r2SCAN meta-GGA run on AlCuGe2N4 in No. 7 finished: bulk elastic modulus = 197 GPa
r2SCAN meta-GGA run on CuSbF6 (cuprous hexafluoroantimonate) in No. 148 finished: bulk elastic modulus = 10 GPa
r2SCAN+rVV10 run on AsCu2KS4 in No. 121 finished: bulk elastic modulus = 56 GPa
r2SCAN meta-GGA run on Ca2OTe in No. 129 finished: bulk elastic modulus = 57 GPa
r2SCAN+rVV10 run on CuAlS2 in Pmc21 finished: bulk elastic modulus = 91 GPa; vs expt.: CuAlS2 (chalcopyrite, I-42d): bulk modulus 94 GPa
r2SCAN meta-GGA run on HgO40Si8Sr23 in No. 75 finished: bulk elastic modulus = 82 GPa
r2SCAN meta-GGA run on Ca2F2S in No. 164 finished: bulk elastic modulus = 73 GPa
r2SCAN meta-GGA run on AlCo4Fe2Pt9 in No. 123 finished: bulk elastic modulus = 222 GPa
r2SCAN+rVV10 run on GeO32Ti12W2 in No. 5 finished: bulk elastic modulus = 139 GPa
r2SCAN+rVV10 run on BiInS5Sr2 in No. 36 finished: bulk elastic modulus = 50 GPa
r2SCAN meta-GGA run on TiTa2O3 in P4/mmm finished: bulk elastic modulus = 266 GPa
r2SCAN meta-GGA run on ReRh3W2 in No. 51 finished: bulk elastic modulus = 328 GPa
r2SCAN meta-GGA run on GaO40RuSn4Ti14 in No. 2 finished: bulk elastic modulus = 201 GPa
r2SCAN meta-GGA run on 2H delafossite silver aluminium oxide finished: bulk elastic modulus = 175 GPa
r2SCAN+U run on Rb2V(PO4)2 in P-1 finished: bulk elastic modulus = 46 GPa
DFT (PBEsol) run on Al2MgO24Si10 in No. 1 finished: bulk elastic modulus = 39 GPa
r2SCAN+rVV10 run on CaLu2Te4 in R-3m finished: bulk elastic modulus = 30 GPa
r2SCAN+rVV10 run on In4Se4Sn in No. 82 finished: bulk elastic modulus = 26 GPa
r2SCAN meta-GGA run on Mg2N5Nb3 in No. 12 finished: bulk elastic modulus = 259 GPa
r2SCAN meta-GGA run on Ti3N in R-3c finished: bulk elastic modulus = 167 GPa
r2SCAN+rVV10 run on CsHf6In14Sc15Se42 in No. 148 finished: bulk elastic modulus = 23 GPa
r2SCAN meta-GGA run on ScTiCN in P4/mmm finished: bulk elastic modulus = 233 GPa
r2SCAN meta-GGA run on Ca3YSn8P8 in R-3m finished: bulk elastic modulus = 47 GPa
r2SCAN+rVV10 run on BNO2PtSr3 in No. 129 finished: bulk elastic modulus = 112 GPa